Simulation summary

Crystal & Case & Method & Remark & Binding energy (positive if bound) relative to interstitial H 5.8 Å into the amorphous InGaZn$_{4}$O$_{7}$, Fermi level at the VBM of amorphous InGaZn$_{4}$O$_{7}$ [eV] & Hydrogen binding energy with respect to interstitial H 5.8 Å into amorphous InGaZn$_{4}$O$_{7}$ (positive = bound), Fermi level in the middle of the amorphous InGaZn$_{4}$O$_{7}$ band gap [eV] & Binding energy (positive if bound) relative to interstitial H 5.8 Å into the amorphous InGaZn$_{4}$O$_{7}$, Fermi level at the CBM of amorphous InGaZn$_{4}$O$_{7}$ [eV] \\
\hline
W on Zn's site with added H near the interface of amorphous HfO2 on amorphous InGaZn4O7 & 2.7 Å into the amorphous InGaZn4O7 from interface 1 & r²SCAN & one site in one model; includes a wider rearrangement of the stack; an unsure charge correction; its depth differs with its charge; not checked against measurements & -0.02 & -0.02 & -0.02 \\